First-principles data

With r²SCAN, we obtain for AgAlTe2 in I-42d (remark: without LO-TO splitting) a highest zone-center phonon frequency of 313 cm⁻¹. With PBEsol, we obtain for Ge3C in R-3m (biaxially strained by +2.4% in the (0001) plane, cell otherwise fixed) (remark: without LO-TO splitting) a highest zone-center phonon frequency of 615 cm⁻¹. Calculations on TaNbV2O10 in Amm2 with PBEsol+U (remark: without LO-TO splitting) yield a highest zone-center phonon frequency of 981 cm⁻¹. Calculations on Ruddlesden-Popper Ba2ZrO4 in I4/mmm (-3% biaxial strain in the (001) plane) with SevenNet-l3i5+D3(BJ) (machine-learned potential) (remark: without LO-TO splitting) yield a highest zone-center phonon frequency of 615 cm⁻¹. With SevenNet-0 (machine-learned potential), we obtain for Ca2MgTe3 in P-3m1 (remark: without LO-TO splitting) a highest zone-center phonon frequency of 218 cm⁻¹. Calculations on Lu2PbCl2 in R-3m with optB88-vdW (remark: without LO-TO splitting) yield a highest zone-center phonon frequency of 203 cm⁻¹. Calculations on CuAl7 in P4/mmm with PBEsol (remark: without LO-TO splitting) yield a highest zone-center phonon frequency of 337 cm⁻¹. Calculations on CrAl in Pm-3m with PBEsol (remark: not the ground state; without LO-TO splitting) yield a highest zone-center phonon frequency of 332 cm⁻¹.